* chlorargyrite (silver chloride): SCAN formation energy -0.61 eV/atom; vs lab value: formation enthalpy = -127 kJ/mol (cubic, 298 K)
* CdS₄Tm₂ thiospinel: rev-vdW-DF2 formation energy -1.75 eV/atom
* B₃Ba₆S₁₂Sb (#14): DFT (PBEsol) formation energy -1.45 eV/atom
* AsS₂Tl (#14): MS2 formation energy -0.28 eV/atom
* barium thulium zinc oxide (BaTm₂ZnO₅) (#62): r2SCAN0 formation energy -3.27 eV/atom
* CeRh₃ intermetallic (#221): SCAN formation energy -0.66 eV/atom
* thenardite-type silver sulfate: vdW-DF-cx formation energy -0.86 eV/atom; vs lab value: formation enthalpy = -715 kJ/mol, or -1.06 eV/atom (orthorhombic, 298 K)
* Ba2Cu3O4Cl2 (I4/mmm): BEEF-vdW formation energy -1.60 eV/atom
* antigorite (H₆₂Mg₄₈O₁₄₇Si₃₄): HSE06+D3 formation energy -2.41 eV/atom; vs lab value: formation enthalpy = -71364 kJ/mol, or -2.5417 eV/atom (antigorite, 298.15 K)
* AsK₃Se₁₁Ta₂ (#9): revTPSS formation energy -0.77 eV/atom
* GeIn₂Na₂Se₆ (#9): revTPSS formation energy -0.72 eV/atom
* monoclinic cadmium metasilicate: DFT (PBEsol) formation energy -2.17 eV/atom; vs lab value: formation enthalpy = -1189 kJ/mol (monoclinic, 298 K)